Computed values

compound  system  method  remark  result
reaction 3 Ir(acac)3(g) + 5/3 Si3H8(g) → Ir3Si5(s) + 9/2 CH3CHCH2(g) + 9 CH2CO(g) + 9/2 C2H4(g) + 9/2 CO2(g) + 20/3 H2(g)  acac: acetylacetonate  ωB97M-V with measured sublimation enthalpies and rev-vdW-DF2's formation energy of the solid  this method missed its lab check  ΔH_rxn(298 K) 7.46 eV
CH3CH2CH2(ads) on Pt(111)  -  RPBE//rev-vdW-DF2  the same calculation in rev-vdW-DF2 missed its lab check  formation energy referenced to gas-phase CH4 and H2 2.36 eV
Ti-doped polar orthorhombic HfO2 (Pca2₁) with Ti on 12.5% of cation sites  biaxially strained (+2%) (111) film, one Hf28Ti4O64 special quasi-random supercell, monodomain state, direction 1 the long axis and direction 3 the polar axis, with P measured from fluorite  DFT (PBEsol)  not checked against measurements  piezoelectric stress coefficient e33 -3.66 C/m²; piezoelectric stress coefficient e31 -6.89 C/m²; piezoelectric stress coefficient e32 -4.14 C/m²; piezoelectric stress coefficient e15 -1.19 C/m²; piezoelectric stress coefficient e24 0.58 C/m²
amorphous InGaZnO4 quenched at 3 K/ps  O atom (bonded to 1 In and 2 Ga; 3.60 Å from the defect) at an O vacancy holding two H (charge 0; as two H on metals; the missing O was bonded to 1 In, 1 Ga and 1 Zn; nearest metals Zn at 2.1 Å, In at 2.1 Å, Zn at 2.7 Å, Ga at 3.0 Å and Ga at 3.1 Å)  DFT (r2SCAN)  such values missed their lab check; a learned potential made the glass  ¹⁷O quadrupolar coupling constant C_Q 5.60 MHz; electric field gradient asymmetry parameter 0.49
gas-phase reaction ZrCp2Cl2 + H2O → ZrCp2Cl(OH) + HCl  -  ωB97M(2)//PBE0-D3(BJ)  not checked against measurements; the saddle lies below the separated products; the barrier from the reactants' complex may be much higher  enthalpy of activation at 298 K (one step, relative to separated reactants) 29.6 kJ mol⁻¹
Si  Be substitutional (BeSi), μ_i = μ_i(pure element) for every species  hybrid DFT (HSE06)  not checked against measurements  ΔH_f (E_F = E_VBM + E_g/2) 2.00 eV; ground-state defect charge for E_F − E_V = E_g/2 -2 e; formation energy at the VBM for charge state 0 2.35 eV; formation energy at the VBM for charge state -1 2.60 eV; formation energy at the VBM for charge state -2 3.14 eV
step in which adsorbed Ni(CH2CHCH2)2 and adsorbed H react to give adsorbed Ni(CH2CHCH2) and adsorbed CH3CHCH2 on Ni(111)  -  harmonic transition-state theory on r²SCAN+rVV10//rev-vdW-DF2  the same calculation in rev-vdW-DF2 missed its lab check on barriers; the saddle is only one stage's, and another may be higher; DFT didn't follow the whole path  lg(k_f/s⁻¹) at 200 °C, site-normalised, unit coverages 1.7; lg(k_f/s⁻¹) at 300 °C, site-normalised, unit coverages 3.7; lg(k_f/s⁻¹) at 400 °C, site-normalised, unit coverages 5.2; lg(k_rev/s⁻¹) at 300 °C, site-normalised, unit coverages 5.2
the reactant complex of the gas-phase reaction CH3CH2OH + cyclo[OSiH2OSiH2OSiH2OSiH2] → CH3CH2OSiH2OSiH2OSiH2OSiH2OH  singlet; second reactant: a molecular model of a siloxane ring of four Si; surface modeled: silica  ωB97X-D3(BJ)  -  relative entropy at 298 K and 1 bar (vs. separated reactants) -161.8 J/(mol K); Hirshfeld charge of the first reactant fragment 0.14 e